First-principles data

trigonal Au7In6Sb2 in P-3m1, trigonal by DFT-PBEsol -> lowest optical phonon at the zone centre (negative if imaginary) 18.17 cm⁻¹
orthorhombic dipotassium tritelluride in Pnma, orthorhombic, point defect Bi_Te (6-fold site), 1 out of 24 by DFT-HSE06 -> calculated widest gap near the Fermi level 0.927 eV, calculated gap between filled and empty levels 0.927 eV, net spin moment of the cell 1 μB, largest spin moment on one atom 0.334 μB
tetragonal ZrTiSi2Te2 in P4mm, tetragonal by PBEsol+DMFT -> largest lasting moment of a d shell in the paramagnet 0.082 μB, largest instantaneous moment of a d shell 1.616 μB
tetragonal LuCu2O4 in I41/a, tetragonal, neutral point defect Vac_Cu, simulation box of 28 atoms by PBEsol+DMFT -> largest lasting moment of a d shell in the paramagnet 0.540 μB, largest instantaneous moment of a d shell 0.874 μB
orthorhombic SrMgSn in Pnma, orthorhombic by DFT (LDA) (remark: doubtful: it includes the strain energy of another functional's geometry) -> energy of formation -0.63 eV/atom
rhombohedral Pt3Te8 in R-3, rhombohedral by optB88-vdW -> density of states within about 0.4 eV of the Fermi level 0.490 states/eV per atom
tetragonal La2Fe2O3S2 in I4/mmm, tetragonal by DFT-PBEsol -> net moment 0.74 μB/atom
cubic Sc2RuIr(110) surface in Fm-3m, cubic, 9.0 Å slab by TM -> density of states within about 0.2 eV of the Fermi level 0.835 states/eV per atom
NbMnAu2 in P4/mmm by HISS -> density of states within about 0.4 eV of the Fermi level 0.442 states/eV per atom, largest spin moment on one atom 4.530 μB
rhombohedral Sr2AgO2Br(11-20) surface in R-3m, rhombohedral, 8.0 Å slab by DFT-r2SCAN -> electron affinity 1.45 eV
tetragonal In4AsSb3 in I-42m, tetragonal, neutral point defect Sb_As, 32-atom supercell, elemental reference states by DFT-PBEsol -> defect formation energy 0.25 eV
orthorhombic La5RuSn2(010) surface in Pbam, orthorhombic, 6.2 Å slab by DFT-HSE06 -> density of states within about 0.2 eV of the Fermi level 0.720 states/eV per atom
cubic TaMn2Si in Fm-3m, cubic by DFT-PBEsol -> elastic Debye temperature 493.5 K
tetragonal InAl4N4Sb in I-4, tetragonal by DFT-r2SCAN (remark: doubtful) -> hole mass (harmonic mean over directions) 1.612 m_e
hexagonal MgCuAs(11-20) surface in P63mc, hexagonal, 4.1 Å slab by mTASK -> electron affinity 2.82 eV
tetragonal TaPd8 in I4/mmm, tetragonal by DFT-r2SCAN -> density of states within about 0.2 eV of the Fermi level 0.697 states/eV per atom